Simulation summary

Al6P5Sb (C2, #5), (100) slab, 11.8-Å-thick slab
functional: r²SCAN
EA: 4.31 eV

ScIn3GaN5 (R3m, #160), Al_In (site 1 of 3), 1 in every 9 substituted
functional: PET-MAD-S 1.6+D3(BJ) (machine-learned potential)
ΔE_sub: -2.98 eV

Ba2Nb5O9 (P4/mmm, #123), In_Nb (5-fold site), 1 in every 10 substituted
functional: rev-vdW-DF2
density of states N(E) averaged over approximately EF ± 0.4 eV: 0.221 states/eV per atom

ScGaO3 (R3)
functional: HSE06
theoretical largest spacing between adjacent energy levels near the Fermi level: 5.841 eV
theoretical energy of the lowest unoccupied state relative to the highest occupied state: 5.841 eV

Hf3Co2Au3 (P-62m, #189), Li_Au, 1 in every 9 substituted
functional: r²SCAN
density of states N(E) averaged over approximately EF ± 0.4 eV: 0.587 states/eV per atom

YScTa2Ir4Sb3P (Pm, #6)
functional: HSE06
excess enthalpy over a mechanical mixture of Pm YScTa2Ir4Sb4 and Pm YScTa2Ir4P4: 31.11 meV atom⁻¹

YNbN2 (Pnma), neutral N vacancy (next to 2 Nb), 32-atom cell, from the pure elements
functional: PET-OMat-S (machine-learned potential)
defect formation enthalpy ΔHf: 2.96 eV

In3Al3P5Sb (Cm), neutral Li interstitial, 36-atom cell, from the pure elements
functional: r2SCAN+D3(BJ)
remark: doubtful
defect formation enthalpy ΔHf: 0.30 eV

MgNiIn5 (P4/mmm, #123), Ag_Mg, 1 in every 4 substituted
functional: r²SCAN
ΔE_sub: 0.53 eV

Ge2SbSe3 (P-1, #2), neutral V_Se (next to 3 Ge), calculated in a cell of 36 atoms
functional: r2SCAN+rVV10
density of states N(E) averaged over approximately EF ± 0.4 eV: 0.194 states/eV per atom

Cs3IrO4 (I4/mmm, #139), Ru_Ir, 1 in every 4 substituted
functional: PBEsol
ΔE_sub: 0.01 eV

La2STe2 (Cmc21), Bi substituting for Te (10-fold site), 1 in 12
functional: TM
remark: doubtful: it includes the strain energy of another functional's geometry
ΔE_sub: 2.26 eV

Nb3B2 (P4/mbm, #127), (101) slab, 4.3-Å-thick slab
functional: HSE06
remark: doubtful: it includes the strain energy of another functional's geometry
surface formation energy: 3.59 J/m2

HfPdNiAl (P63mc, #186), neutral V_Ni, calculated in a cell of 32 atoms
functional: r²SCAN
average nearest-neighbor outward relaxation at the defect site: 0.011 Å
largest atomic shift in the host crystal: 0.069 Å

NiTa2Se6 (C2/m, #12)
functional: r2SCAN+rVV10
density of states N(E) averaged over approximately EF ± 0.2 eV: 0.167 states/eV per atom

hcp aluminium
functional: r2SCAN+D3(BJ)-ATM
density of states N(E) averaged over approximately EF ± 0.4 eV: 0.385 states/eV per atom

SnPt2O6 (C2/m, #12), sheet, N = 2 layers
functional: rVV10
cleavage energy Ecl: 0.52 J/m2

Hg2SnSiAs4 (I-4), (100) surface, 9.0 Å film
functional: r²SCAN
surface formation energy: 0.56 J/m2

Ga3Al5P4As4 (R3m), neutral Al vacancy (site 3 of 5), 48-atom cell, from the pure elements
functional: LDA
remark: doubtful: it includes the strain energy of another functional's geometry
defect formation enthalpy ΔHf: 5.18 eV

Ta2WSi2 (P4/mbm), (100) surface, 13.1 Å film
functional: HSE06
density of states N(E) averaged over approximately EF ± 0.2 eV: 0.292 states/eV per atom

CaMgAuAl (C2/m)
functional: r²SCAN
a: 10.49 Å
b: 4.400 Å
c lattice constant: 7.647 Å
density: 5.432 g/cm^3
average distance from each atom to its closest neighbor: 2.748 Å
angle β between the conventional lattice vectors a and c: 92.49 degrees

Ca2Ni (Cmcm, #63), (001) slab, 7.9-Å-thick slab
functional: HSE06
electron work function: 2.62 eV

Sc4As2SeS (P2/m, #10), neutral V_As (site 1 of 2), pure-element reservoirs, 32-atom supercell
functional: BEEF-vdW
remark: doubtful: it includes the strain energy of another functional's geometry
defect formation enthalpy ΔHf: 3.26 eV

MgSc2SnN4 (Pmm2, #25), Cd_Sc (site 1 of 2), 1 in every 8 substituted
functional: PBEsol
remark: doubtful: the moment doesn't fit the electron count, so bands are partly filled on this k-mesh
M_tot per cell: 0.629 Bohr magnetons
maximum local spin moment: 0.112 Bohr magnetons

Mg2Pd5Au5 (C2/m)
functional: vdW-DF-C09
remark: doubtful: it includes the strain energy of another functional's geometry
E_form: -0.36 eV atom⁻¹

Y2Pd3AgAl4 (C222, #21)
functional: PBEsol
density of states N(E) averaged over approximately EF ± 0.4 eV: 0.601 states/eV per atom

Co3GaGe2 (P6/mmm, #191)
functional: HSE06
density of states N(E) averaged over approximately EF ± 0.4 eV: 0.233 states/eV per atom
spin polarisation in the vicinity of the Fermi level: -17.33 %
maximum local spin moment: 0.494 Bohr magnetons

BiGaO3 (P21/c, #14)
functional: HSE06
theoretical largest spacing between adjacent energy levels near the Fermi level: 4.170 eV
theoretical energy of the lowest unoccupied state relative to the highest occupied state: 4.170 eV

V3Mo3B4 (C2), Nb substituting for V (6-fold site), 1 in 9
functional: MACE-MPA-0 (machine-learned potential)
ΔE_sub: 0.20 eV

Hf2NbC3 (P-3m1, #164), (10-10) slab, 5.6-Å-thick slab
functional: PBEsol
theoretical Eg: 0.00 eV

HfZr2S3Se3 (R3, #146)
functional: rVV10
elastic stiffness coefficient c13: 11.44 GPa
elastic stiffness coefficient c33: 42.90 GPa
elastic stiffness coefficient c44: 10.28 GPa
Poisson's ratio from the Hill-averaged bulk and shear moduli: 0.241

VMn2Co (Fm-3m)
functional: LDA
remark: doubtful
density of states N(E) averaged over approximately EF ± 0.2 eV: 1.079 states/eV per atom
mean magnitude of the group velocity on the Fermi surface: 1.931 10⁵ m/s
spin polarisation in the vicinity of the Fermi level: 33.97 %
maximum local spin moment: 2.159 Bohr magnetons